Simulation summary

Compound	Symmetry	Case	Theory	Remark	Result
F on O's site in amorphous In-Ga-Zn oxide (In:Ga:Zn = 1:4:1)	-	at an O site originally bonded to Ga at 1.87 Å, Ga at 2.10 Å, In at 2.18 Å	DD-PBE0	a learned potential made the glass; not checked against measurements; one site in one model; one of its charges may have a lower form	(1+/1-) level's depth below the conduction band minimum -0.60 eV
interstitial H in amorphous In-W-Zn oxide (In:W:Zn = 3:1:2)	-	155-atom sample no. 1	DFT (r2SCAN)	a learned potential made the glass; not checked against measurements; the RPA puts such levels lower in energy	level depth E_C − ε(+1/-1) with each charge at its own most stable site (charge -1 limited to the hydride form) -0.51 eV; defect level +1/-1 below E_C (positive = below the CBM), with each charge state at its minimum-energy site -0.22 eV
tetragonal BaTiO3	P4mm	H on O's site, on the 1b site with 2 Ti neighbours at a mean 2.05 Å	hybrid DFT (HSE06)	the perfect host is probably unstable at 0 K; the host's gap is unsure; this method missed its lab check	(1+/0) level's depth below the conduction band minimum 0.23 eV
hydrogen interstitial (H_i) in a-In-Al-Zn-O with In:Al:Zn = 3:1:2	-	averaged over samples	DFT (r2SCAN)	a learned potential made the glass; not checked against measurements; the RPA puts such levels lower in energy; some of its traps are shallow in r2SCAN, and may ionise in a larger cell	defect level +1/-1 below E_C (positive = below the CBM), with each charge state at its minimum-energy site -0.77 eV
F-for-O substitution in amorphous Ga-Zn oxide with 2 Ga to every 1 Zn	-	O site, originally CN = 3 with r(O–Ga) = 1.82, 1.95 Å and r(O–Zn) = 1.98 Å	HISS	a learned potential made the glass; not checked against measurements; one site in one model; includes a lasting rearrangement of the glass	(1+/1-) level's depth below the conduction band minimum 0.16 eV
oxygen vacancy in amorphous indium–gallium–zinc oxide (In:Ga:Zn atomic ratio 4:1:1)	-	number of atoms: 174, sample index: 3	hybrid DFT (HSE06)	a learned potential made the glass; not checked against measurements; the RPA puts such levels lower in energy	defect level +2/0 below E_C (positive = below the CBM), with each charge state at its minimum-energy site -0.36 eV
ordered Hf₀.₅Zr₀.₅O₂	Cmmm, #65	Ti at the Zr position	hybrid DFT (HSE06)	less sure for a partly filled d or f shell; a charge may not be stable; the carriers may be the host's own; the host's gap may be too narrow; this method missed its lab check	(1-/2-) level's depth below the conduction band minimum 0.22 eV
N-for-O substitution in amorphous Ga-Zn oxide with 1 Ga to every 1 Zn	-	at the position of a host O atom formerly bound to Ga (1.85 Å), Ga (1.86 Å) and Ga (1.87 Å)	DD-PBE0	a learned potential made the glass; not checked against measurements, and a related check on crystals missed; one site in one model	(1+/1-) level's depth below the conduction band minimum 1.92 eV; (1+/1-) level relative to the valence band maximum 2.49 eV